Computed values

Ba2TiNbO6 (P4/mmm)
functional: r2SCAN
energy of formation: -3.3 eV per atom